Crystal	Case	Method	Remark	Orders of magnitude by which uptake on Ru(0001) is faster than on HfO2 at 150 °C	Orders of magnitude by which uptake on Ru(0001) is faster than on HfO2 at 250 °C	Orders of magnitude by which uptake on Ru(0001) is faster than on HfO2 at 350 °C
bare Ru(0001) versus amorphous HfO2 with 6.7 OH per nm²	initial uptake of (cyclopentadienyl)tris(dimethylamido)hafnium after the inhibitor thiophene (100 Pa; a layer with a one-molecule gap in each cell wherever it stays), precursor at 10 Pa	transition-state theory on rev-vdW-DF2//r2SCAN+rVV10 (no better than guessing on published processes)	this method missed its lab check on sticking probabilities; first steps on ideal surfaces, not a film's selectivity; one patch of a glass that a learned potential made; this approach missed its lab check on selectivity; uptake on Ru(0001) may be too high	-2.6	-4.2	-4.9